crystal  symmetry  functional  remark  formation energy [eV atom⁻¹]
monoclinic ordered Co3Al2.5Ga1.5  Pm  N12  doubtful: it includes the strain energy of another functional's geometry  -0.52